{"formula": "tetragonal CsCdCl2Br", "sg": "P4/mmm", "xc": "DFT (LDA)", "cell volume per atom [Å3/atom]": 28}
{"formula": "tetragonal CsRbAg2Br6", "sg": "P4/mmm", "case": "P4/mmm ordering, 33% unlike pairs", "xc": "DFT (r2SCAN)", "remark": "doubtful: the cells may differ in a second way, such as a distortion that only some of them made, so their differences needn't come from the stated change", "cell volume per atom [Å3/atom]": 31}
{"formula": "triclinic C6H10Cl4N4Ni", "sg": "P-1", "xc": "optB88-vdW", "remark": "doubtful", "electron band mass [mₑ]": 2.43}
{"formula": "orthorhombic C2HCl5", "sg": "Pnma", "case": "at 1 GPa", "xc": "HSE06+D3", "largest C–ligand distance in the first coordination shell [angstrom]": 1.543, "volume change [%]": -11.01}